Computed values

compound	case	method	remark	bond length Si-O [Å]	shortest bond length Si-Ge [Å]	longest bond length Si-Ge [Å]	shortest bond length Si-O (to the adsorbate) [Å]	longest bond length Si-O (to the adsorbate) [Å]
Si0.5Ge0.5(100) with Si–OH and Ge–H on every dimer, alternating sides along the dimer row	surface Si atom (bonded to O and 2 Ge, and to 2 O of the adsorbate; 0.8 Å below the adsorbate-free surface's top heavy atom) beside intact adsorbed RuO4, coverage 0.82 per nm²	r2SCAN+rVV10	one random arrangement of the alloy; at best metastable, as a reacted form is lower; a bond of the surface opens	1.77	2.46	2.53	1.68	1.75